Computed values

Crystal; Symmetry; Case; Method; Remark; Result
InPd2RhSc4; R-3m; substitutional Li on the Pd site, 1 in 8; DFT-r2SCAN; -; substitutional energy 1.52 eV
SrPdZnGa; R3m; neutral Sr vacancy, 32-atom cell, from the pure elements; r2SCAN+SOC; doubtful: it includes the strain energy of another functional's geometry; formation enthalpy 2.68 eV
TiPtAuCu; I-4m2; -; WC; doubtful: it includes the strain energy of another functional's geometry; ΔHf -0.50 eV/atom
Al3Y2Si2; C2/m; (001) surface plane, 19.3 Å film; WC; -; work function Φ 3.77 eV
Au2Pt3; R-3m; -; EAM (force field); -; incompressibility 185 GPa
Cu4ScLa; P6/mmm; (10-10) surface plane, 14.6 Å film; HISS; -; near-Fermi-level density of states (DOS, window half-width ≈ 0.2 eV) 0.477 states/eV per atom
BiGa5Sr5; P-6m2; neutral Bi-on-Ga antisite defect (12-fold site), 33-atom cell, from the pure elements; DFT-HSE06; doubtful: it includes the strain energy of another functional's geometry; formation enthalpy 0.87 eV
MnSe2O5; C2/c; (001) surface, 12.7 Å film; DFT-HSE06; -; net magnetic moment μ 0.62 Bohr magnetons per atom
OsZrAs; P31m; substitutional Al on the As site (next to 6 Os and 3 Zr), 1 in 9; PET-MAD-S 1.6 (machine-learned potential); -; substitutional energy -1.05 eV
Rh2CaSi2; I4/mmm; (100) surface plane, 8.1 Å film; SCAN+rVV10; doubtful: it includes the strain energy of another functional's geometry; E_surf 2.00 J/m^2
La4N2Se3; C2/c; substitutional Ge on the N site, 12.5% Ge; DFT-HSE06; doubtful; calculated widest band gap in the vicinity of the Fermi level 0.948 eV
Sn6GaBi; P4/mmm; -; DFT-PBEsol; -; "ρ 7.900 g/cm³; mean nearest-neighbour distance 3.234 Å; lattice parameter along the a axis 4.875 Å; c 8.765 Å; average nearest-neighbor distance around Sn (CN = 12) 3.335 Å"
InGa2N2As; Imm2; neutral Ga vacancy (next to 4 N), 30-atom cell, from the pure elements; r2SCAN+SOC; doubtful: it includes the strain energy of another functional's geometry; formation enthalpy 2.15 eV
SnVW2S8; Imm2; -; rVV10; -; net magnetic moment μ 0.09 Bohr magnetons per atom
Sn4InPd3La2; P-4m2; neutral Pd-site vacancy (5-fold site), 30-atom cell; DFT-r2SCAN; -; "mean outward NN displacement Δr around the defect -0.343 Å; largest host-atom relaxation distance 1.347 Å"
Pt3Yb; Pm-3m; (111) surface plane, 4.7 Å film; DFT-PBEsol; -; E_surf 1.56 J/m^2
Bi2AcLi2K; P-3m1; -; DFT-PBEsol; -; "hole conductivity effective mass (directional harmonic mean) 0.181 m_e; shear modulus (VRH average) 19.62 GPa; VRH-averaged elastic modulus E 45.31 GPa; c11 65.00 GPa; c12 7.36 GPa"
Ti3C2As; P6_3/mmc; neutral As self-interstitial, 48-atom cell; HSEsol; -; near-Fermi-level density of states (DOS, window half-width ≈ 0.4 eV) 0.287 states/eV per atom
SnVTi2; -; thin film exposing the (110) face, about 12 Å thick (on the ordered crystal's own axes); BEEF-vdW; -; calculated bandgap energy 0.00 eV
IrBa4S6; R-3c; -; DFT-HSE06; -; calculated bandgap energy 0.00 eV
Ni3Pd; C2/m; (010) surface plane, 5.2 Å film; DFT-HSE06; doubtful: the cells may be in different spin or electronic states, so their differences needn't come from the stated change; work function Φ 4.06 eV
CuAu2Pd2; C2/m; (110) surface plane, 7.1 Å film; optB88-vdW; -; calculated bandgap energy 0.00 eV
InNi3; I4/mmm; -; PET-OMat-S (machine-learned potential); -; incompressibility 156 GPa
Cu2BaSb2; P4/nmm; (100) surface plane, 6.9 Å film; DFT-HSE06; -; calculated bandgap energy 0.00 eV